Zr7TaO16 (zirconium tantalum oxide) (#1) | r2SCAN | bulk modulus K: 220 GPa